Computed values

Li2In2SiS6 [Cc], neutral Li-on-Si antisite, 44-atom cell / r²SCAN / net spin moment of the cell 1 μB / largest spin moment on one atom 0.198 μB